Neutral antisite magnesium on the gallium sublattice in MgGa2SnO6 in P-3m1 (40-site supercell, all Δμ = 0 relative to the elemental phases) was studied in DFT-r2SCAN, where its defect formation enthalpy ΔH_f equals 0.18 eV.
Within DFT-r2SCAN, a neutral oxygen vacancy defect in MgLa3O in Pm-3m (40-site supercell, all Δμ = 0 relative to the elemental phases) is found to have a defect formation enthalpy ΔH_f of 7.21 eV.
Within DFT-PBEsol, neutral antisite hafnium on the ruthenium sublattice in Hf2RuGe2 in P4/mbm (30-site supercell, all Δμ = 0 relative to the elemental phases) is found to have a defect formation enthalpy ΔH_f of 1.78 eV.
Within AM05, a neutral zinc vacancy defect (site 1 of 3) in Au4Zn3In in P4/mmm (32-site supercell, all Δμ = 0 relative to the elemental phases) (remark: doubtful: it includes the strain energy of another functional's geometry) is found to have a defect formation enthalpy ΔH_f of 0.64 eV.
Within DFT-PBEsol, a neutral tellurium vacancy defect (site 2 of 6) in ordered Hg0.5Zn0.5Te in P1 (24-site supercell, all Δμ = 0 relative to the elemental phases) is found to have a defect formation enthalpy ΔH_f of 1.51 eV.
A neutral oxygen vacancy defect in scheelite-type calcium selenate (24-site supercell, all Δμ = 0 relative to the elemental phases) was studied in rev-vdW-DF2 (remark: doubtful: it includes the strain energy of another functional's geometry), where its defect formation enthalpy ΔH_f equals 1.12 eV.
Within DFT-HSE06, a neutral magnesium self-interstitial in MgNiSi in P4/nmm (48-site supercell, all Δμ = 0 relative to the elemental phases) (remark: doubtful: it includes the strain energy of another functional's geometry) is found to have a defect formation enthalpy ΔH_f of 0.83 eV.
Within DFT (LDA), a neutral potassium vacancy defect (site 1 of 2) in K2CaSnO4 in P2/m (32-site supercell, all Δμ = 0 relative to the elemental phases) (remark: doubtful: it includes the strain energy of another functional's geometry) is found to have a defect formation enthalpy ΔH_f of 3.56 eV.
Within DFT-r2SCAN, a neutral silicon vacancy defect (site 2 of 3) in Ca2TaPt3Si4 in P-4m2 (40-site supercell, all Δμ = 0 relative to the elemental phases) is found to have a defect formation enthalpy ΔH_f of 1.35 eV.
Within TPSS, a neutral As-on-Zn antisite in ZnAs2 in I4122 (24-atom cell, Zn-rich) (remark: doubtful: it includes the strain energy of another functional's geometry) is found to have a defect formation enthalpy ΔH_f of 1.91 eV.
A neutral calcium vacancy defect (site 1 of 2) in Ca4HfNb3N8 in R-3m (32-site supercell, all Δμ = 0 relative to the elemental phases) was studied in DFT-PBEsol, where its defect formation enthalpy ΔH_f equals 3.03 eV.
A neutral calcium self-interstitial in CaZn4Si3 in P4/mmm (32-site supercell, all Δμ = 0 relative to the elemental phases) was studied in BEEF-vdW (remark: doubtful: it includes the strain energy of another functional's geometry), where its defect formation enthalpy ΔH_f equals 1.33 eV.
A neutral La-on-Mg antisite (next to 2 Cu, 5 La, 4 Mg and 1 Pt) in Mg4La2PtCu in Amm2 (32-atom cell, from the pure elements) was studied in DFT-HSE06 (remark: doubtful: it includes the strain energy of another functional's geometry), where its defect formation enthalpy ΔH_f equals 1.03 eV.
A neutral silicon vacancy defect in Ti3FeAl3Si2 in P31m (27-site supercell, all Δμ = 0 relative to the elemental phases) was studied in DFT-r2SCAN, where its defect formation enthalpy ΔH_f equals 2.28 eV.
A neutral interstitial fluorine atom in RbSbTe2 in R3m (28-site supercell, all Δμ = 0 relative to the elemental phases) was studied in DFT-r2SCAN (remark: doubtful: it includes the strain energy of another functional's geometry), where its defect formation enthalpy ΔH_f equals -2.95 eV.
A neutral S-on-Pt antisite (next to 4 Se and 2 Te) in Pt4SSe5Te2 in Pm (24-atom cell, from the pure elements) was studied in r2SCAN+rVV10 (remark: doubtful: it includes the strain energy of another functional's geometry), where its defect formation enthalpy ΔH_f equals 2.15 eV.